DFT results

BaScCo3 in P3m1 was studied in r2SCAN meta-GGA, where its maximum magnetic moment on an individual atom equals 1.91 μ_B, its net magnetization equals 0.38 T, its magnitude of the spin polarization at the Fermi level equals 52 % and its energetic preference for ferromagnetism over the lowest-lying alternative ordering equals 5 meV per magnetic atom. Within r²SCAN+rVV10, the Sc$_{2}$TiSb$_{2}$S$_{8}$(001) surface in C2/m is found to have a specific surface energy of 0.2 J/m2.